First-principles data

- h-BN, complex of a vacant B site and an O dopant on a N site, at the measured lattice, charge 0, C2v symmetry, atom: the defect's O, with 2 B as neighbours: r²SCAN angle between two O–B bonds at the central oxygen atom 124 degrees